DFT results

| Crystal | Symmetry | Method | Result |
|---|---|---|---|
| YPd5Ga2 | Immm | r2SCAN meta-GGA | imaginary part of the dielectric constant due to interband transitions at 3 eV 9.7; imaginary part of the dielectric constant due to interband transitions at 5 eV 5.4 |
| cubic WCr4Ir | F-43m | r2SCAN meta-GGA | imaginary part of the dielectric constant due to interband transitions at 3 eV 20; imaginary part of the dielectric constant due to interband transitions at 5 eV 19 |
| Pt8Cu2Ga | C2/m | r2SCAN meta-GGA | imaginary part of the dielectric constant due to interband transitions at 3 eV 13; imaginary part of the dielectric constant due to interband transitions at 5 eV 5.6 |
| cubic Sc3PtC | Pm-3m | r2SCAN meta-GGA | imaginary part of the dielectric constant due to interband transitions at 0.5 eV 42; imaginary part of the dielectric constant due to interband transitions at 0.75 eV 39; imaginary part of the dielectric constant due to interband transitions at 1 eV 33; imaginary part of the dielectric constant due to interband transitions at 1.25 eV 12; imaginary part of the dielectric constant due to interband transitions at 1.5 eV 13; imaginary part of the dielectric constant due to interband transitions at 2 eV 14 |
| tetragonal YCuAl3 | I4mm | r2SCAN meta-GGA | imaginary part of the dielectric constant due to interband transitions at 3 eV 18; imaginary part of the dielectric constant due to interband transitions at 5 eV 6.9 |
| tetragonal LaPt3B | P4mm | r2SCAN meta-GGA | imaginary part of the dielectric constant due to interband transitions at 3 eV 15; imaginary part of the dielectric constant due to interband transitions at 5 eV 8.0 |
| Ho2CdGe2 | P4/mbm | r2SCAN meta-GGA | imaginary part of the dielectric constant due to interband transitions at 0.5 eV 24; imaginary part of the dielectric constant due to interband transitions at 0.75 eV 20; imaginary part of the dielectric constant due to interband transitions at 1 eV 19; imaginary part of the dielectric constant due to interband transitions at 1.25 eV 19; imaginary part of the dielectric constant due to interband transitions at 1.5 eV 20; imaginary part of the dielectric constant due to interband transitions at 2 eV 19 |
| tetragonal Sc2FePt | P4/mmm | r2SCAN meta-GGA | imaginary part of the dielectric constant due to interband transitions at 3 eV 9.2; imaginary part of the dielectric constant due to interband transitions at 5 eV 10 |
| orthorhombic La2Ag5Zn5 | Pmmm | r2SCAN meta-GGA | imaginary part of the dielectric constant due to interband transitions at 0.5 eV 88; imaginary part of the dielectric constant due to interband transitions at 0.75 eV 64; imaginary part of the dielectric constant due to interband transitions at 1 eV 41; imaginary part of the dielectric constant due to interband transitions at 1.25 eV 29; imaginary part of the dielectric constant due to interband transitions at 1.5 eV 21; imaginary part of the dielectric constant due to interband transitions at 2 eV 13 |
| hexagonal Ca3CuGa3Sn2 | P-62m | r2SCAN meta-GGA | imaginary part of the dielectric constant due to interband transitions at 0.5 eV 8.5; imaginary part of the dielectric constant due to interband transitions at 0.75 eV 27; imaginary part of the dielectric constant due to interband transitions at 1 eV 61; imaginary part of the dielectric constant due to interband transitions at 1.25 eV 40; imaginary part of the dielectric constant due to interband transitions at 1.5 eV 25; imaginary part of the dielectric constant due to interband transitions at 2 eV 29 |
| B2 EuSe | - | r2SCAN+rVV10 | imaginary part of the dielectric constant due to interband transitions at 0.5 eV 13; imaginary part of the dielectric constant due to interband transitions at 0.75 eV 8.6; imaginary part of the dielectric constant due to interband transitions at 1 eV 6.8; imaginary part of the dielectric constant due to interband transitions at 1.25 eV 3.9; imaginary part of the dielectric constant due to interband transitions at 1.5 eV 1.5; imaginary part of the dielectric constant due to interband transitions at 2 eV 0.87 |
| tetragonal Ba2Mg4InGe3 | P-4m2 | r2SCAN meta-GGA | imaginary part of the dielectric constant due to interband transitions at 0.5 eV 13; imaginary part of the dielectric constant due to interband transitions at 0.75 eV 12; imaginary part of the dielectric constant due to interband transitions at 1 eV 13; imaginary part of the dielectric constant due to interband transitions at 1.25 eV 11; imaginary part of the dielectric constant due to interband transitions at 1.5 eV 9.7; imaginary part of the dielectric constant due to interband transitions at 2 eV 12 |
| tetragonal IrCuGa4 | I41/amd | r2SCAN meta-GGA | imaginary part of the dielectric constant due to interband transitions at 3 eV 14; imaginary part of the dielectric constant due to interband transitions at 5 eV 5.2 |
| La4CoIr | Cmmm | r2SCAN meta-GGA | imaginary part of the dielectric constant due to interband transitions at 0.5 eV 36; imaginary part of the dielectric constant due to interband transitions at 0.75 eV 28; imaginary part of the dielectric constant due to interband transitions at 1 eV 26; imaginary part of the dielectric constant due to interband transitions at 1.25 eV 33; imaginary part of the dielectric constant due to interband transitions at 1.5 eV 33; imaginary part of the dielectric constant due to interband transitions at 2 eV 18 |
| Mg4Pd3Cu | R-3m | r2SCAN meta-GGA | imaginary part of the dielectric constant due to interband transitions at 3 eV 6.6; imaginary part of the dielectric constant due to interband transitions at 5 eV 3.4 |
| monoclinic Y4SiTe2Se | P2/m | r2SCAN+rVV10 | imaginary part of the dielectric constant due to interband transitions at 3 eV 6.3; imaginary part of the dielectric constant due to interband transitions at 5 eV 9.4 |
| Mg6CuIn | I4/mmm | r2SCAN meta-GGA | imaginary part of the dielectric constant due to interband transitions at 3 eV 3.7; imaginary part of the dielectric constant due to interband transitions at 5 eV 1.2 |
| BaLa2Ag | P4mm | r2SCAN meta-GGA | imaginary part of the dielectric constant due to interband transitions at 0.5 eV 61; imaginary part of the dielectric constant due to interband transitions at 0.75 eV 42; imaginary part of the dielectric constant due to interband transitions at 1 eV 37; imaginary part of the dielectric constant due to interband transitions at 1.25 eV 31; imaginary part of the dielectric constant due to interband transitions at 1.5 eV 23; imaginary part of the dielectric constant due to interband transitions at 2 eV 14 |
| orthorhombic TaRh6Zn5 | Cmmm | r2SCAN meta-GGA | imaginary part of the dielectric constant due to interband transitions at 0.5 eV 58; imaginary part of the dielectric constant due to interband transitions at 0.75 eV 32; imaginary part of the dielectric constant due to interband transitions at 1 eV 26; imaginary part of the dielectric constant due to interband transitions at 1.25 eV 25; imaginary part of the dielectric constant due to interband transitions at 1.5 eV 22; imaginary part of the dielectric constant due to interband transitions at 2 eV 20 |
| TaV5Pt2 | P-4m2 | r2SCAN meta-GGA | imaginary part of the dielectric constant due to interband transitions at 0.5 eV 117; imaginary part of the dielectric constant due to interband transitions at 0.75 eV 69; imaginary part of the dielectric constant due to interband transitions at 1 eV 52; imaginary part of the dielectric constant due to interband transitions at 1.25 eV 49; imaginary part of the dielectric constant due to interband transitions at 1.5 eV 47; imaginary part of the dielectric constant due to interband transitions at 2 eV 37 |
| orthorhombic ScNiRuAl | Pmmm | r2SCAN meta-GGA | imaginary part of the dielectric constant due to interband transitions at 3 eV 12; imaginary part of the dielectric constant due to interband transitions at 5 eV 13 |
| B2 LuIr | Pm-3m | r2SCAN meta-GGA | imaginary part of the dielectric constant due to interband transitions at 3 eV 4.9; imaginary part of the dielectric constant due to interband transitions at 5 eV 15 |
| orthorhombic Ca2Au5Zn4 | Immm | r2SCAN meta-GGA | imaginary part of the dielectric constant due to interband transitions at 0.5 eV 101; imaginary part of the dielectric constant due to interband transitions at 0.75 eV 68; imaginary part of the dielectric constant due to interband transitions at 1 eV 35; imaginary part of the dielectric constant due to interband transitions at 1.25 eV 28; imaginary part of the dielectric constant due to interband transitions at 1.5 eV 19; imaginary part of the dielectric constant due to interband transitions at 2 eV 10 |
| orthorhombic V2IrGa | Immm | r2SCAN meta-GGA | imaginary part of the dielectric constant due to interband transitions at 0.5 eV 57; imaginary part of the dielectric constant due to interband transitions at 0.75 eV 42; imaginary part of the dielectric constant due to interband transitions at 1 eV 34; imaginary part of the dielectric constant due to interband transitions at 1.25 eV 32; imaginary part of the dielectric constant due to interband transitions at 1.5 eV 30; imaginary part of the dielectric constant due to interband transitions at 2 eV 27 |
| orthorhombic LaRh2Si | Cmcm | r2SCAN meta-GGA | imaginary part of the dielectric constant due to interband transitions at 0.5 eV 42; imaginary part of the dielectric constant due to interband transitions at 0.75 eV 31; imaginary part of the dielectric constant due to interband transitions at 1 eV 28; imaginary part of the dielectric constant due to interband transitions at 1.25 eV 32; imaginary part of the dielectric constant due to interband transitions at 1.5 eV 27; imaginary part of the dielectric constant due to interband transitions at 2 eV 20 |
| In15Bi4Sb | P4/mmm | r2SCAN+rVV10 | imaginary part of the dielectric constant due to interband transitions at 0.5 eV 141; imaginary part of the dielectric constant due to interband transitions at 0.75 eV 97; imaginary part of the dielectric constant due to interband transitions at 1 eV 65; imaginary part of the dielectric constant due to interband transitions at 1.25 eV 47; imaginary part of the dielectric constant due to interband transitions at 1.5 eV 35; imaginary part of the dielectric constant due to interband transitions at 2 eV 19 |
| orthorhombic La2MgRu | Cmcm | r2SCAN+rVV10 | imaginary part of the dielectric constant due to interband transitions at 3 eV 13; imaginary part of the dielectric constant due to interband transitions at 5 eV 6.0 |
| tetragonal MgZrCoRh | P4mm | r2SCAN meta-GGA | imaginary part of the dielectric constant due to interband transitions at 0.5 eV 59; imaginary part of the dielectric constant due to interband transitions at 0.75 eV 47; imaginary part of the dielectric constant due to interband transitions at 1 eV 48; imaginary part of the dielectric constant due to interband transitions at 1.25 eV 31; imaginary part of the dielectric constant due to interband transitions at 1.5 eV 24; imaginary part of the dielectric constant due to interband transitions at 2 eV 17 |
| NbV5W6 | Immm | r2SCAN meta-GGA | imaginary part of the dielectric constant due to interband transitions at 0.5 eV 53; imaginary part of the dielectric constant due to interband transitions at 0.75 eV 31; imaginary part of the dielectric constant due to interband transitions at 1 eV 27; imaginary part of the dielectric constant due to interband transitions at 1.25 eV 25; imaginary part of the dielectric constant due to interband transitions at 1.5 eV 25; imaginary part of the dielectric constant due to interband transitions at 2 eV 24 |
| Sr3MgIn2 | P4/mmm | r2SCAN meta-GGA | imaginary part of the dielectric constant due to interband transitions at 0.5 eV 48; imaginary part of the dielectric constant due to interband transitions at 0.75 eV 34; imaginary part of the dielectric constant due to interband transitions at 1 eV 18; imaginary part of the dielectric constant due to interband transitions at 1.25 eV 15; imaginary part of the dielectric constant due to interband transitions at 1.5 eV 15; imaginary part of the dielectric constant due to interband transitions at 2 eV 11 |
| trigonal Ti6NbMo2 | P-3m1 | r2SCAN meta-GGA | imaginary part of the dielectric constant due to interband transitions at 3 eV 17; imaginary part of the dielectric constant due to interband transitions at 5 eV 13 |
| tetragonal BaGaBi2 | P4/mmm | r2SCAN+rVV10 | imaginary part of the dielectric constant due to interband transitions at 3 eV 6.8; imaginary part of the dielectric constant due to interband transitions at 5 eV 4.8 |